DFT results

compound, symmetry, system, functional, remark, result
alpha-gallium(III) oxide, -, "point defect In_Ga, uncharged defects at 1E20/cm3, mean over crystal directions", HSE06 (partly with r2SCAN force constants) + T-matrix and Boltzmann transport, the same calculation in r2SCAN missed its lab check, "thermal conductivity (lattice part, 200 K) 23.2 W/mK; thermal conductivity (lattice part, 400 K) 10.2 W/mK; thermal conductivity (lattice part, 600 K) 6.76 W/mK"
indium gallium zinc oxide (ZnInGaO4), R3m, "oxygen vacancies, ordered model, O site with 1 Ga and 3 In nearest neighbors, neutral defect density 1e20 cm⁻³, isotropic average", HSE06 (partly with r2SCAN force constants) + T-matrix and Boltzmann transport, "the same calculation in r2SCAN missed its lab check; the real, disordered material conducts heat much less well; a lower structure may have been missed; this charge state may not be the stable one", lattice thermal conductivity at room temperature with a boundary scattering length of 20 nm 4.91 W/mK; lattice thermal conductivity at room temperature with a boundary scattering length of 100 nm 7.82 W/mK; lattice thermal conductivity at room temperature with a boundary scattering length of 1000 nm 12.4 W/mK
gaseous SiCl3(NEt2), -, -, PBE0-D3(BJ), -, "d_min(Si-Cl), central atom to ligand 2.034 Å; max. Si-Cl bond length (central atom to ligand) 2.049 Å; d_Si-N (central atom-ligand bond) 1.681 Å; central Si atomic charge from intrinsic atomic orbitals 1.22 e; Bader charge of the central Si atom 3.01 e"
Li-Ta co-doped wurtzite GaN with 12.5% Li and 12.5% Ta on the cation sites, -, "unstressed, disorder represented by a single Ga36Li6Ta6N48 quasirandom cell", HSE06, not checked against measurements, "ε_⊥(0) relative to c at fixed strain 11.26; κ_33 (static, fixed strain) 20.50"
gaseous Mo(MeCp)(CO), -, name: carbonyl(methylcyclopentadienyl)molybdenum, ωB97M-V//ωB97X-D3(BJ), a ground state's spin is unsure, vertical ionisation energy (VIE) 6.49 eV; adiabatic ionization energy (AIE) 6.21 eV
C substitution for Si at the (111) TB in MnP-type NiSi, -, one segregated atom for every 1.14 nm² of boundary, RPBE, not checked against measurements; the cut leaves faces that lie above the crystal's plain ones, "free-surface minus interface segregation energy per solute atom (Rice-Wang, negative = embrittling), with the solute at its as-cleaved surface site -0.08 eV"
V_OH defect (one H inside an O vacancy) in a-In-Ga-Zn-O with In:Ga:Zn = 1:2:1, -, "+1 charge state, H–Ga and H–In bond lengths 1.65 and 1.84 Å, shortest H···O distance 2.53 Å", r2SCAN, a learned potential made the glass; this method's wavenumbers just missed their lab check, highest harmonic vibrational frequency of H 1857 cm^-1; net atomic charge of H from Bader analysis -0.46 e
a-In–Ga–Zn–O with cation ratio In:Ga:Zn = 10:1:1, -, "O atom (neighbours In at 2.07 Å (which has 5 O), In at 2.10 Å (6 O), In at 2.16 Å (6 O)), no defects, quench #2, broadening = 1 eV, energy calibrated to expt. ZnO peak", LAK with a full core hole on r2SCAN geometries, not checked against measurements; a learned potential made the glass, "O K-edge absorption cross section at the 1st of 3 peaks 0.98 Mb; O K-edge XANES peak height (absolute cross section, 2nd of 3 peaks) 0.78 Mb; σ_abs at the 3rd of 3 O K-edge peaks 0.60 Mb"
gas-phase ion-pair dissociation e⁻ + S(O)H2 → S(O)H⁺ + H⁻ + e⁻, -, -, B2GP-PLYP-D3(BJ)//ωB97X-D3(BJ), not checked against measurements, reaction threshold energy from thermochemistry at 0 K 11.80 eV
HNMe2 adsorbed on amorphous HfO2 with 6.7 F per nm², -, "molecular adsorption, coverage 0.84 nm⁻²", RPBE-D3//r2SCAN+rVV10, "not checked against measurements; one small patch, and a learned potential made the glass; the surface is metastable, as it has a lower form; a bond of the surface opens", E_ads (negative for stable adsorption) -1.55 eV
a-In–Ga–Zn–O with cation ratio In:Ga:Zn = 4:1:1, -, "Zn atom (bonded to 5 O; to 4 O without the defect; 3.60 Å from the defect) at interstitial H (charge -1; as H on metal; nearest metals In at 1.7 Å, In at 2.1 Å, In at 3.1 Å, Ga at 3.2 Å and Ga at 3.4 Å)", HSE06 on r2SCAN geometries, "such values missed their lab check; a learned potential made the glass; usually not the lowest form at this charge; the sign means little, as η is near 1", ⁶⁷Zn NMR quadrupolar coupling parameter C_Q -24.7 MHz
tungsten disilicide (WSi2), -, "(3 3 -2)-oriented surface, C11b structure, unreconstructed, vicinal to (110), second lowest-energy edge termination in PBEsol at midway chemical potentials, whose least coordinated atom is Si with 5 neighbours, stoichiometric", PBEsol, not checked against measurements, surface energy γ 2.69 J/m^2
CH3F on the mixed cobalt/silicon-terminated CoSi (100) surface, -, -, detailed balance with unit sticking on rev-vdW-DF2, this method missed its lab check on binding energies, common logarithm of the desorption rate coefficient k_des in s⁻¹ at 200 °C 11.6; common logarithm of the desorption rate coefficient k_des in s⁻¹ at 300 °C 12.1; common logarithm of the desorption rate coefficient k_des in s⁻¹ at 400 °C 12.4
the gas-phase dissociative ionization e⁻ + Mo(Me-amd)2 → Mo(Me-amd) + Me-amd⁺ (rearranged) + 2 e⁻, -, "Me-amd: N,N'-dimethylacetamidinato", r2SCAN-D4//ωB97X-D3(BJ), not checked against measurements, reaction threshold energy from thermochemistry at 0 K 12.79 eV
NH adlayer on the Al-terminated NiAl(100) surface, -, periodic surface cell of 1.0 square nanometres, rev-vdW-DF2, not checked against measurements; the surface itself rearranges, "average formation energy per adsorbate at a coverage of 6.0 nm⁻², relative to gas-phase NH3 and H2 -1.32 eV; average formation energy per adsorbate at a coverage of 8.0 nm⁻², relative to gas-phase NH3 and H2 -1.23 eV; average formation energy per adsorbate at a coverage of 12.1 nm⁻², relative to gas-phase NH3 and H2 -1.13 eV"
the gas-phase reaction MgH2 + H2O → MgH(OH) + H2, -, -, PBE0-D3(BJ), -, "absolute value of the TS imaginary frequency 1075 cm^-1; TS O-H bond distance (cleaving bond) 1.199 Å; TS Mg-H bond distance (cleaving bond) 1.905 Å; d‡(H···H), forming bond 1.074 Å; R_TS(Mg-O) for bond formation 1.940 Å"
aqueous [Zn(C6H4N3)(H2O)5]⁺, -, "octahedral, singlet, ligand bound by 1 ring N; ligand, in any protonation state: benzotriazole", B3LYP-D4/C-PCM with no outer waters, -, Zn–N_ring bond distance 2.065 Å; shortest Zn–O(aqua) bond length 2.102 Å; d_max(Zn–OH2) 2.176 Å
gaseous Mo(NtBu)2F2, -, name: bis(tert-butylimido)difluoromolybdenum, ωB97X-D3(BJ), -, net atomic charge of molybdenum in the Hirshfeld scheme 0.87 e; Hirshfeld charge on each tert-butylimido ligand -0.15 e; Hirshfeld atomic charge of each F -0.28 e
freestanding (101)-oriented tetragonal ZrO2 (P42/nmc) thin film with a thickness of 6 cation layers, -, "indexed with a = 3.6 Å, b = 3.6 Å, c = 5.2 Å, clean slab, 2 Zr replaced by Y in the middle layers, with 1 O vacancy, per 45 Å² cell", one-shot HSE06 on r2SCAN+rVV10 orbitals and geometries, not checked against measurements; the doped film is only metastable; the k-mesh can miss a band edge, E_vac − E_VBM at the surface with the higher E_vac 7.88 eV; ionisation energy I measured to the lower of the slab's two vacuum levels 7.83 eV; higher-vacuum-level-side electron affinity 2.41 eV; electron affinity χ at the face with the lower vacuum level 2.35 eV; theoretical E_gap (counting any surface states) 5.47 eV
the reaction Ru(cymene)(chd)* → Ru(cyclo[C(C(CH3)2)CHCHC(CH3)CHCH])(chd)* + H* on Ru(0001) precovered with 10.1 H per nm², -, "1.59 nm² cell, chd: 1,3-cyclohexadiene, cymene: p-cymene", harmonic transition-state theory on optB88-vdW//rev-vdW-DF2, "the same calculation in rev-vdW-DF2 missed its lab check on clean surfaces' barriers; the search may have missed a lower arrangement of the layer; any barrier to entering the layer is left out; may be too fast, as any rise to the separated fragments isn't counted", "log10 γ (reaction probability per gas-phase collision with the surface, no blocking by the layer, 300 °C) 0.0"
a-Si3N4 with 4.3 NH2/nm² and 4.3 NH/nm², -, "reaction [C4H10O3Si]H* + RuO4 → [C4H10O3Si]ORuO2(OH)* at a full inhibitor layer of butyltrihydroxysilane (bound by Si(nBu)(OH)3 + NH2* → SiC4H11O3* + NH3; 3.4 per nm²), 1.16 nm² periodic slab model", rev-vdW-DF2//r2SCAN+rVV10, not checked against measurements; its edge-sharing tetrahedra may be unusually reactive; one patch of a glass that a learned potential made; the slab has a lower form, transition-state energy referenced to the reactants at infinite separation 0.52 eV; activation energy from the adsorbed state 0.84 eV; adsorbed-product state energy with respect to the isolated reactants -0.97 eV
unimolecular decomposition CuCl(OH)⁻ → Cl⁻ + Cu(OH) in vacuum, -, -, ωB97M-V//ωB97X-D3(BJ), not checked against measurements; the double hybrid and the other functionals disagree, 0 K dissociation energy 2.85 eV
Al(C2H5)2Cp adsorbed on Al-terminated Al3Ta(110), -, -, rev-vdW-DF2, "this method missed its lab check on binding energies; some starts fell apart, so it may be short-lived", "harmonic-oscillator adsorption free energy at 10 Pa, 200 °C 0.48 eV; harmonic-oscillator adsorption free energy at 10 Pa, 300 °C 0.76 eV; harmonic-oscillator adsorption free energy at 10 Pa, 400 °C 1.04 eV"
gaseous SiF2Cl, -, name: chlorodifluorosilyl radical, CCSD(T)//ωB97X-D3(BJ), -, adiabatic ionization energy (AIE) 8.52 eV; adiabatic electron affinity (EA_a) 2.63 eV
ZnS, F-43m, "slip by 1/2[1-10] on (111), in the shuffle set, with 2×10²⁰ free holes per cm³", LDA on r2SCAN geometries, not checked against measurements, "unstable stacking energy, atoms relaxed only perpendicular to the fault plane 992 mJ/m²"
a-In–Ga–Zn–O with cation ratio In:Ga:Zn = 1:3:6, -, "O atom (neighbours Zn at 1.99 Å (which has 4 O), In at 2.09 Å (5 O), Zn at 2.16 Å (4 O), Zn at 2.16 Å (5 O); 2.43 Å from the defect) at interstitial H (charge 0; as H on metal; nearest metals Zn at 1.7 Å, Zn at 1.7 Å, Ga at 2.5 Å, Zn at 2.9 Å and In at 3.4 Å)", HSE06 on r2SCAN geometries, a learned potential made the glass; the structure isn't a minimum in HSE06; this form is never the stable one in HSE06, atomic s spin population ρ_s in the PAW sphere 0.005 electrons; p-orbital spin population in the atom's PAW sphere 0.084 electrons
bare Cu(111) surface, -, "surface Cu atom (bonded to 9 Cu, and to 2 Si of the adsorbate; 0.1 Å above the adsorbate-free surface's top heavy atom) beside intact adsorbed Si2H6, surface concentration Γ = 1.14 nm⁻²", RPBE ΔSCF on r2SCAN+rVV10 geometries, "its lab check passed, but had no case like this; partly dissociated, with a bond stretched by over 18%; at best metastable, as a reacted form is lower", "E_B(Cu 2p3/2) (E_F = 0, calibrated to one experimental line) 933.50 eV; ΔE_B(Cu 2p3/2) relative to the substrate line 0.69 eV"
corundum (aluminum oxide), -, "point defect C_i, spin-polarized, total moment 1 μB at charge state +1 and 0 μB at charge state 0, not the lowest-energy structure but a metastable one at charge state +1", HISS, one charge is never the lowest (negative U); such values missed their lab check, emission FWHM at 0 K for electron capture in charge state +1 0.87 eV; emission FWHM at 0 K for hole capture in charge state 0 0.83 eV
Mg2Rh, I4/mmm, structure optimized with r2SCAN, LAK + Boltzmann transport with a constant mean free path, not checked against measurements, three-axis average of the transverse orbital MR at a field-mean free path product of 100 T nm 0.43 %; three-axis average of the transverse orbital MR at a field-mean free path product of 1000 T nm 17 %; orbital LMR at B × MFP = 100 T nm (mean of three axes) 0.18 %; orbital LMR at B × MFP = 1000 T nm (mean of three axes) 8.7 %
a-In–Ga–Zn–O with cation ratio In:Ga:Zn = 5:1:3, -, "In atom (bonded to 6 O at 2.09 to 2.37 Å), no defects, quench #4", r2SCAN, "such values missed their lab check, which had only other elements; a learned potential made the glass", ¹¹⁵In quadrupolar coupling constant C_Q 232 MHz; EFG tensor asymmetry 0.49
gas-phase reaction GeEt4 + H2O → GeEt3(OH) + C2H6, -, -, transition-state theory on ωB97M(2)//PBE0-D3(BJ), not checked against measurements; the barrier from the reactants' complex may be much higher, log10 of the pseudo-first-order rate constant in s⁻¹ at 100 Pa of co-reactant and 200 °C -21.4; log10 of the pseudo-first-order rate constant in s⁻¹ at 100 Pa of co-reactant and 300 °C -17.1; log10 of the pseudo-first-order rate constant in s⁻¹ at 100 Pa of co-reactant and 400 °C -14.1
the reaction Ta(NH2)I* → Ta(NH)I* + H* on N-terminated ε-TaN(10-11), -, -, harmonic transition-state theory on rev-vdW-DF2, this method missed its lab check on barriers, "log10(k_1/s⁻¹), forward step, T = 200 °C 5.6; log10(k_1/s⁻¹), forward step, T = 300 °C 6.9; log10(k_1/s⁻¹), forward step, T = 400 °C 7.8; log10 of the reverse rate constant in s⁻¹ at 300 °C, per site at unit coverages -2.6"